Computed values

cubic diamond (carbon), Si interstitial / hybrid DFT (HSE06) (remark: a lower state may be missing; not converged with the cell's size; a charge may not be stable; the host's gap may be too narrow; this method missed its lab check) / E(−1/−2) - E_VBM: 5.26 eV / E_CBM - E(−1/−2): 0.04 eV
amorphous InGaZnO4, O atom (bonded to 1 In and 2 Ga; 3.43 Å from the defect) at an O vacancy (charge 0; the missing O was bonded to 1 In and 2 Zn; nearest metals Zn at 1.9 Å, In at 1.9 Å, Zn at 2.3 Å, Ga at 2.8 Å and Ga at 3.0 Å) / HSE06 on r²SCAN geometries (remark: such values missed their lab check; a learned potential made the glass) / C_Q (e²qQ/h) of ¹⁷O: 5.73 MHz
a-Al2O3 with an OH site density of 7.2 sites/nm², reaction O-H* + AlMe3 → O-AlMe2* + CH4 (AlMe3 = trimethylaluminium) at a full inhibitor layer of acetic acid (bound by AcOH + OH* → C2H3O2* + H2O; 5.4 per nm²), in-plane cell area 1.11 nm² / optB88-vdW//r²SCAN+rVV10 (remark: not checked against measurements; from a constrained structure, not a true saddle; one patch of a glass that a learned potential made; the reference layer relaxed to a lower form; the slab has a lower form) / TS energy relative to separated reactants: -0.02 eV / activation energy from the adsorbed state: 1.28 eV / change in transition-state energy on inhibition, inhibited minus uninhibited, most favourable site on each surface: 1.46 eV
wurtzite-structure Al0.75Sc0.25N with 8.33% of its cation sites occupied by Y, no applied stress, one quasirandom Al32Sc12Y4N48 supercell, lowest-energy route found for polarity inversion of 48 f.u., path unconstrained / DFT-PBEsol (remark: not checked against measurements) / barrier height for polarization switching: 59.8 meV per formula unit
hydroxylated m-HfO2(-111) with terminal and bridging OH coverages of 2.3 and 2.3 nm⁻², Cl atom (bonded to Si, and to Hf of the surface; Cl-Si 2.14 Å, Cl-surface Hf 2.99 Å) of intact adsorbed Si(nPr)Cl3, surface coverage 0.76 nm⁻² / r²SCAN on r²SCAN+rVV10 geometries (remark: at best metastable, as a reacted form is lower) / ground-state QTAIM charge of Cl: -0.74 e / Bader charge of Cl with the core hole (hole charge included): -0.02 e / adsorbate Bader electron gain in the core-hole state (overstates charge transfer): 0.14
TS2 for cleavage of the Si–N bond of Si(NH2)2F–NHSiH3 (silicon nitride cluster model) by aqueous HF, 3 further explicit waters, etchant at 1 mol/L, associative path; at this point: Si-O forms / ωB97M-V/SMD//B3LYP-D4 / Si-N Wiberg bond order (bond to the leaving group): 0.68 / q_IAO(central Si): 1.85 e / leaving N atom charge (IAO): -1.21 e / WBI of the forming Si–O bond: 0.20
SiOCH model surface of methylated a-SiO2 (2.8 Si-CH3/nm², 1.4 OH/nm²), reaction O-H* + Ru(tmm)(CO)3 → O-Ru(CO)3(tmm·H)* (Ru(tmm)(CO)3 = tricarbonyl(trimethylenemethane)ruthenium) at a full inhibitor layer of butylphosphonic acid (bound by BuPO3H2 + OH* → PC4H10O3* + H2O; 0.7 per nm²), 10 Pa gas pressure, 1.45 nm² cell / transition-state theory on HSE06-D3(BJ)//r²SCAN+rVV10 (remark: not checked against measurements; one patch of a glass that a learned potential made; the slab may have a lower form; with estimated vibrations) / kB T² d ln k/dT for the reaction from the adsorbed state at 250 °C: 1.57 eV / log10[k(250 °C)/s⁻¹] for the adsorbed precursor state reacting: -2.1 / log10 of the reverse rate constant in s⁻¹ at 250 °C: 3.8 / log10 of the site-normalised forward rate (s⁻¹) at 250 °C, reverse step neglected: -10.2
clean ruthenium (0001) surface, reaction Ru(tmm)(CO)3 → Ru(tmm)(CO)2* + CO* (Ru(tmm)(CO)3 = tricarbonyl(trimethylenemethane)ruthenium) at a full inhibitor layer of isopropanol (bound by iPrOH → C3H7O* + ½ H2; 3.8 per nm²), in-plane cell area 1.57 nm² / optB88-vdW//r²SCAN+rVV10 (remark: not checked against measurements; the inhibitors move aside, over an unknown barrier) / ΔE_rxn (separated reactants → adsorbed products): -1.33 eV
isolated system of one neutral carbon atom and one neutral indium atom, lowest electronic state found, interaction energy divided by the bare nuclear Coulomb repulsion / scalar-relativistic r²SCAN (remark: not checked against measurements) / screening function of the repulsive pair potential at 1 Å: 0.0113 / screening function of the repulsive pair potential at 1.1 Å: 0.00794 / screening function of the repulsive pair potential at 1.2 Å: 0.00543 / screening function of the repulsive pair potential at 1.3 Å: 0.00356 / screening function of the repulsive pair potential at 1.4 Å: 0.00216 / screening function of the repulsive pair potential at 1.5 Å: 0.00113
elemental silicon (Si), H interstitial neighboring a Fe interstitial, charge +2, spin 3/2, about Cs symmetry, nucleus: Si with 4 Si at 2.34 to 2.36 Å, 4.79 Å from the atom with the most spin, mean of 2 alike / hybrid DFT (HSE06) / Voronoi spin population of the atom: 0.011 electrons / s-orbital spin population in the atom's PAW sphere: 0.001 electrons / spin-up minus spin-down p occupation in the atom's PAW sphere: 0.006 electrons
cubic germanium (Ge) (space group Fd-3m, #227), relaxed (111)[11-2] shear, constant hydrostatic P = 8 GPa, stress and strain measured from the pressurized state / DFT (r2SCAN) / true (Cauchy) shear stress when sheared by 21%: 5.64 GPa / true (Cauchy) shear stress when sheared by 24.5%: 5.71 GPa / true (Cauchy) shear stress when sheared by 28%: 5.56 GPa
gas-phase dissociative ionization e⁻ + AlMe(SiMe3) → Al(SiMe3)⁺ + CH3 + 2 e⁻ / ωB97M-V//ωB97X-D3(BJ) (remark: not checked against measurements) / Eth (thermochemical, 0 K): 8.61 eV